| Formula | Symmetry | System | Method | Remark | Result |
|---|---|---|---|---|---|
| MgZnO2 | P3m1 | (11-20) surface, 8.2 Å film | DFT-PBE | doubtful: it includes the strain energy of another functional's geometry | surface energy per unit area 1.31 J/m² |
| InGaS₃ | #9 | - | DFT-r2SCAN | - | cell volume per atom 24.6 Å3/atom |
| FeCoPtNi₉ | #156 | - | EAM (force field) | - | incompressibility 187 GPa |
| CdCl2-type CoCl2 | R-3m | sheet, 1 layer | rev-vdW-DF2 | - | electron affinity 6.27 eV |
| beta-NiH | - | neutral interstitial B, 32-atom cell | DFT-PBE | - | D(E) averaged from about 0.4 eV below to about 0.4 eV above EF 0.362 states/eV per atom |
| AgBiOTe | #129 | (1 0 0)-oriented surface, 6.1 Å film | DFT-PBEsol | - | surface energy per unit area 0.58 J/m² |
| Co3O4 | I41/amd | - | DFT-PBEsol | - | lattice parameter along the a axis 5.643 Å; lattice parameter c 7.984 Å |
| β-WB | Cmcm | (001) surface, 7.8 Å film | DFT-r2SCAN | - | D(E) averaged from about 0.2 eV below to about 0.2 eV above EF 0.567 states/eV per atom |
| MnCoSi | Pnma | (100) surface, 5.6 Å film | MACE-MPA-0 (machine-learned potential) | - | surface energy per unit area 2.22 J/m² |
| TaMoSe₃Te | #156 | Nb incorporated on the Mo sublattice, 1 in 4 | optB88-vdW | doubtful: it includes the strain energy of another functional's geometry | substitutional energy -0.56 eV |
| GeSi5 | P3m1 | neutral Si interstitial, 24-atom cell, Ge-rich | DFT-PBE | doubtful | formation energy 3.47 eV |
| Ti₃CN₂ | #164 | (10-10)-oriented surface, 5.2 Å film | DFT-PBEsol | - | surface energy per unit area 3.38 J/m² |
| ZrO₂ | #29 | (1 0 0)-oriented surface, 10.6 Å film | PBE0@PBE | - | ionisation energy 8.70 eV |
| AgCuIn₂S₄ | #82 | (1 0 0)-oriented surface, 14.0 Å film | DFT-PBEsol | - | surface energy per unit area 0.81 J/m² |
| WTe₂ | - | In incorporated on the W sublattice in a sheet, 25% In | DFT-PBE | - | work function 4.45 eV |
| RbH₂CdOI₃ | #9 | - | DFT-PBEsol | - | theoretical largest energy gap near the Fermi level 2.596 eV; theoretical HOMO-LUMO energy gap ΔEHL 2.596 eV |
| Hf₂ZrTi₂N₅ | #160 | Ta incorporated on the Zr sublattice, 1 in 4 | MACE-MPA-0 (machine-learned potential) | - | substitutional energy 1.40 eV |
| Mo₂SSe₃ | #156 | neutral Mo vacancy (next to 6 Se), 24-atom cell | GFN1-xTB (tight binding) | doubtful: it relaxed to a cell whose proportions differ from the given one's by over 8% | theoretical HOMO-LUMO energy gap ΔEHL 0.000 eV |
| YScInN₃ | #107 | - | DFT-PBE | - | cell volume per atom 13.1 Å3/atom |
| Ti₆CN₅ | #12 | O incorporated on the N sublattice (site 3 of 3), 20% O | DFT-r2SCAN | - | lattice parameter along the a axis 15.61 Å; lattice parameter b 3.001 Å; lattice parameter c 5.232 Å; average distance from the dopant site to its 6 nearest neighbors 2.192 Å; relative change in volume per atom 0.537 % |
| TiTaSi2 | P-6m2 | neutral Si vacancy, 36-atom cell, from the pure elements | DFT-r2SCAN | doubtful | formation energy 1.44 eV |
| Pb₂TeSe | #123 | - | MACE-MPA-0 (machine-learned potential) | - | frequency of the highest optical mode at Γ in the computed cell 82.27 cm^-1 |
| TeSeO₆ | #5 | nanosheet, 1 layer | MACE-MPA-0+D3(BJ) (machine-learned potential) | - | cleavage energy Ecl 0.14 J/m² |
| PbSnSe₂Te | #160 | nanosheet, 1 layer | rVV10 | - | mean nearest-neighbour (NN) spacing 2.882 Å; thickness between the outermost atoms 7.666 Å; lattice parameter along the a axis 4.145 Å |